With HSE06, we obtain for La on Hf's site next to Nb on Hf's site in monoclinic HfO2 (P21/c) (charge -1, spin 1/2, about C1 symmetry, nucleus: O with 1 Nb at 2.04 Å and 2 Hf at 2.07 to 2.12 Å, 2.04 Å from the atom with the most spin) an isotropic part of the ¹⁷O hyperfine tensor of 3.27 MHz, an anisotropic part b of the ¹⁷O hyperfine interaction (A∥ = a_iso + 2b) of -3.91 MHz, an atomic spin population (Voronoi partitioning) of 0.033 electrons and a Np↑ − Np↓ in the atom's PAW sphere of 0.006 electrons.
Calculations on W_Hf-O_i in HZO (Pc, #7) (polar orthorhombic phase, Hf and Zr in alternate (001) planes, charge -1, spin 1/2, about C1 symmetry, nucleus: O with 1 W at 1.97 Å, 1 Hf at 2.07 Å and 1 Zr at 2.28 Å, 1.97 Å from the atom with the most spin) with DD-PBE0 on HSE06 geometries yield an isotropic part of the ¹⁷O hyperfine tensor of 2.56 MHz, an anisotropic part b of the ¹⁷O hyperfine interaction (A∥ = a_iso + 2b) of -5.65 MHz, an eQV_zz/h at the ¹⁷O nucleus of -2.40 MHz and an atomic spin population (Voronoi partitioning) of 0.041 electrons.
Calculations on Cr on Ti's site in tetragonal SrTiO3 (I4/mcm) (charge 0, spin 1, about C1 symmetry, nucleus: O with 1 Cr at 1.80 Å, 1 Ti at 2.14 Å and 4 Sr at 2.71 to 2.80 Å, 1.8 Å from the atom with the most spin) with DD-PBE0 on HSE06 geometries (remark: some of the distortion may be the host's own) yield an isotropic part of the ¹⁷O hyperfine tensor of 2.33 MHz, an anisotropic part b of the ¹⁷O hyperfine interaction (A∥ = a_iso + 2b) of -7.02 MHz, an eQV_zz/h at the ¹⁷O nucleus of 3.30 MHz and an atomic spin population (Voronoi partitioning) of -0.007 electrons.
Calculations on Al_Si-H_i in zirconium silicate (I41/amd, #141) (charge +1, spin 1/2, about C1 symmetry, nucleus: O with 1 Si at 1.64 Å and 2 Zr at 2.19 to 2.32 Å, 2.79 Å from the atom with the most spin) with PBEsol on HSE06 geometries yield an isotropic part of the ¹⁷O hyperfine tensor of -2.71 MHz, an anisotropic part b of the ¹⁷O hyperfine interaction (A∥ = a_iso + 2b) of -5.36 MHz, an eQV_zz/h at the ¹⁷O nucleus of -2.08 MHz and an atomic spin population (Voronoi partitioning) of 0.032 electrons.
Calculations on the point defect Cd_Zr in m-zirconium dioxide (charge -1, spin 1/2, about C1 symmetry, nucleus: O with 2 Zr at 2.10 to 2.15 Å, 1 O at 2.39 Å and 1 Cd at 2.48 Å, with the most spin) with r²SCAN on HSE06 geometries (remark: this charge is never the stable one; in a test radical the isotropic part was over 25% off the all-electron value) yield an isotropic part of the ¹⁷O hyperfine tensor of -80.6 MHz and an anisotropic part b of the ¹⁷O hyperfine interaction (A∥ = a_iso + 2b) of -100 MHz.
With HSE06, we obtain for Sc_Mg-Sc_Mg in rock-salt magnesium oxide (charge 0, spin 1, about D2h symmetry, nucleus: O with 6 Mg at 2.06 to 2.11 Å, 4.77 Å from the atom with the most spin, mean of 4 alike) an isotropic part of the ¹⁷O hyperfine tensor of -0.39 MHz, an anisotropic part b of the ¹⁷O hyperfine interaction (A∥ = a_iso + 2b) of -0.07 MHz, an eQV_zz/h at the ¹⁷O nucleus of 0.15 MHz, a ηQ of 0.16 and an atomic spin population (Voronoi partitioning) of 0.000 electrons.
Calculations on F_O-Y_Al in α-aluminum oxide (charge 0, spin 1/2, about C1 symmetry, nucleus: O with 3 Al at 1.77 to 1.91 Å and 1 Y at 2.22 Å, 2.22 Å from the atom with the most spin) with PBEsol on HSE06 geometries (remark: this charge is never the stable one) yield an isotropic part of the ¹⁷O hyperfine tensor of -55.4 MHz, an anisotropic part b of the ¹⁷O hyperfine interaction (A∥ = a_iso + 2b) of -7.31 MHz, an eQV_zz/h at the ¹⁷O nucleus of 2.58 MHz and an atomic spin population (Voronoi partitioning) of 0.066 electrons.
Calculations on the point defect Ir_Zn in wurtzite zinc oxide (P63mc, #186) (charge +1, spin 1, about Cs symmetry, nucleus: O with 3 Zn at 1.96 to 1.99 Å and 1 Ir at 2.14 Å, 2.14 Å from the atom with the most spin) with r²SCAN on HSE06 geometries (remark: in a test radical the isotropic part was over 25% off the all-electron value) yield an isotropic part of the ¹⁷O hyperfine tensor of -59.8 MHz and an anisotropic part b of the ¹⁷O hyperfine interaction (A∥ = a_iso + 2b) of -9.22 MHz.
With r²SCAN on HSE06 geometries, we obtain for Y_Hf-Y_Hf in hafnon (hafnium silicate) (charge 0, spin 1, about C2h symmetry, nucleus: O with 1 Si at 1.62 Å, 1 Hf at 2.10 Å and 1 Y at 2.33 Å, 2.88 Å from the atom with the most spin, mean of 4 alike) (remark: in a test radical the isotropic part was over 25% off the all-electron value) an isotropic part of the ¹⁷O hyperfine tensor of -2.20 MHz and an anisotropic part b of the ¹⁷O hyperfine interaction (A∥ = a_iso + 2b) of -2.81 MHz.
With HSE06, we obtain for the point defect Bi_Si in quartz (silica) (P3221, #154) (charge 0, spin 1/2, about C1 symmetry, nucleus: O with 1 Si at 1.61 Å and 1 Bi at 2.02 Å, 3.38 Å from the atom with the most spin) an isotropic part of the ¹⁷O hyperfine tensor of -50.3 MHz, an anisotropic part b of the ¹⁷O hyperfine interaction (A∥ = a_iso + 2b) of -18.6 MHz, an eQV_zz/h at the ¹⁷O nucleus of -5.90 MHz, a ηQ of 0.57, an atomic spin population (Voronoi partitioning) of 0.101 electrons and a Ns↑ − Ns↓ in the atom's PAW sphere of 0.006 electrons.
Calculations on the point defect Fe_Y in cubic yttria (Ia-3, #206) (charge +1, spin 2, on the Y site with 6 O at a mean 2.28 Å, about Ci symmetry, nucleus: O with 1 Fe at 2.24 Å and 3 Y at 2.24 to 2.29 Å, 2.24 Å from the atom with the most spin, mean of 2 alike) with PBEsol on HSE06 geometries yield an isotropic part of the ¹⁷O hyperfine tensor of -11.4 MHz, an anisotropic part b of the ¹⁷O hyperfine interaction (A∥ = a_iso + 2b) of -4.08 MHz, an eQV_zz/h at the ¹⁷O nucleus of -2.60 MHz and an atomic spin population (Voronoi partitioning) of 0.133 electrons.
Calculations on Zn_Ga-Vac_O in β-gallium(III) oxide (C2/m, #12) (charge 0, spin 1/2, on the O site with 3 Ga at a mean 1.91 Å and the Ga site with 6 O at a mean 2.00 Å, about C1 symmetry, nucleus: O with 3 Ga at 1.85 to 1.91 Å, 3.47 Å from the atom with the most spin) with HSE06 (remark: this charge is never the stable one) yield an isotropic part of the ¹⁷O hyperfine tensor of -16.3 MHz, an anisotropic part b of the ¹⁷O hyperfine interaction (A∥ = a_iso + 2b) of -1.98 MHz, an eQV_zz/h at the ¹⁷O nucleus of 6.95 MHz, a ηQ of 0.19, an atomic spin population (Voronoi partitioning) of 0.018 electrons and a Ns↑ − Ns↓ in the atom's PAW sphere of 0.002 electrons.
Calculations on N_O-N_O in hexagonal lanthana (P-3m1, #164) (charge -1, spin 1/2, on the O site with 6 La at a mean 2.73 Å and the O site with 4 La at a mean 2.39 Å, about Cs symmetry, nucleus: O with 4 La at 2.37 to 2.45 Å, 3.07 Å from the atom with the most spin) with DD-PBE0 on HSE06 geometries (remark: this charge is never the stable one) yield an isotropic part of the ¹⁷O hyperfine tensor of -3.11 MHz, an anisotropic part b of the ¹⁷O hyperfine interaction (A∥ = a_iso + 2b) of -3.11 MHz, an eQV_zz/h at the ¹⁷O nucleus of -0.55 MHz and an atomic spin population (Voronoi partitioning) of 0.020 electrons.